Simulation summary

* beta-Si3N4 (P63/m, hexagonal), tantalum interstitial (Ta_i), charge -2, spin 1/2, about C1 symmetry, nucleus: Si with 4 N at 1.80 to 1.95 Å and 1 Ta at 2.46 Å, 2.46 Å from the atom with the most spin: r²SCAN on HSE06 geometries (remark: a lower, rearranged state exists) integrated spin magnetization in the atom's Voronoi volume 0.009 electrons